AlBN2 in P-3m1, at 1.5 GPa by revPBE+D3(BJ) => hole mass (harmonic mean over directions) 2.319 m_e
Na6O2BrI in P4/mmm by r²SCAN => hole mass (harmonic mean over directions) 1.624 m_e
Rb3Sb2Cl9 in P321, using the Cs3Sb2Cl9 cell parameters by DFT-LDA => hole mass (harmonic mean over directions) 0.892 m_e
TiMn3O6 in R3 by GGA-PBEsol => hole mass (harmonic mean over directions) 1.112 m_e, largest spin moment on one atom 3.693 μB
K4HgP2 in R-3m by rev-vdW-DF2 (remark: doubtful) => hole mass (harmonic mean over directions) 2.220 m_e
CdZnSSe in Pmm2, ε_[010] = +3.6%, uniaxial by r²SCAN => hole mass (harmonic mean over directions) 0.331 m_e
Ge8SSe7 in Cm, (001) biaxial strain, ε = +0.8% by rev-vdW-DF2 (remark: doubtful) => hole mass (harmonic mean over directions) 0.463 m_e
K2PtC2 in P-3m1 by SCAN (remark: doubtful) => hole mass (harmonic mean over directions) 0.415 m_e